Simulation summary

According to rev-vdW-DF2//r2SCAN+rVV10, the reaction AcOH → OAc* + H* (by O-H scission, opening one of the surface's Si-N bonds; AcOH = acetic acid) on (0001) surface of β-Si₃N₄ with 6.0 OH and 6.0 NH groups per square nanometre (1.50 nm² periodic slab model) (remark: not checked against measurements; the slab has a lower form) has a reaction energy from the separated reactants to the adsorbed products of 0.86 eV. According to rev-vdW-DF2, the reaction Ni(CH2CHCH2)(Cp)* → Ni(Cp)* + CH2CHCH2* on Ni-terminated δ-Ni2Si(100) (axes b < a < c) (remark: this method puts whole depositions too far uphill) has a reaction energy for separately adsorbed reactants and products of -0.40 eV. According to rev-vdW-DF2, the reaction Ti(N(CH3)2)Cl2* → Ti(N(CH3)2)Cl* + Cl* on Al-terminated γ-TiAl(110) (remark: this method puts whole depositions too far uphill) has a reaction energy for separately adsorbed reactants and products of 0.44 eV. At the rev-vdW-DF2 level, cyclo[C(CH(CH₂)₂)CHCC(CH₃)(O)CHCH](ads) + O(ads) → cyclo[C(CH(CH₂)₂)CCHC(CH₃)(O)CCH](ads) + OH(ads) on Ru(10-15) (remark: not checked against measurements) shows a reaction energy for separately adsorbed reactants and products of 0.44 eV. According to r2SCAN+rVV10, the reaction HfCp(NMe2)3 → C11H22HfN3* + H* (by C-H scission; HfCp(NMe2)3 = (cyclopentadienyl)tris(dimethylamido)hafnium) at a full inhibitor layer of methanethiol (bound by MeSH → CH3S* + ½ H2; 6.1 per nm²), less one molecule per cell, on clean Cu(111) surface (1.48 nm² periodic slab model) (remark: not checked against measurements; a product has no bond to the surface, and might desorb; the inhibitors move aside, over an unknown barrier) has a reaction energy from the separated reactants to the adsorbed products of -0.05 eV. According to HSE06-D3(BJ)//r2SCAN+rVV10, the reaction O-H* + HfCp2Me2 → O-Hf(C5H5)2Me* + CH4 (HfCp2Me2 = bis(cyclopentadienyl)dimethylhafnium) on amorphous TiO₂ with 4.1 OH per 100 Å² of surface (1.46 nm² periodic slab model) (remark: not checked against measurements; one patch of a glass that a learned potential made) has a reaction energy from the separated reactants to the adsorbed products of -3.35 eV, a ΔE_rxn (separated reactants → separated products) of -3.04 eV and a byproduct desorption energy, E_des of 0.31 eV. According to r2SCAN+rVV10, the reaction Cl* + H* → HCl(g) (recombinative desorption) at neighbouring atoms of two dimers in one row (Si-Cl and Si-H) on otherwise bare Si(001)-2×1 with one Sn atom in the nearest like top site that isn't bonded to the site (2.36 nm² simulation cell) (remark: not checked against measurements; a state with two lone dangling bonds may have a lower, spin-polarized form) has an energy change of reaction, final state = separated products of 2.76 eV, a ΔEr to the adsorbed product state, prior to desorption of 2.37 eV and an E_des (product) of 0.39 eV. At the rev-vdW-DF2 level, N₂_ad → 2 N_ad on Mo(110) with a preadsorbed B layer of 23.2 atoms nm⁻² (periodic surface cell of 1.12 square nanometres) (remark: not checked against measurements) shows a reaction energy for separately adsorbed reactants and products of -2.15 eV.